DFT (r2SCAN) gives Gd3PdRh5In3 (Imm2) (remark: doubtful: the cell and its end members may not have kept one structure) an energy of mixing from GdPd2In and GdRh2In in the Fm-3m structure of 18.49 meV/atom.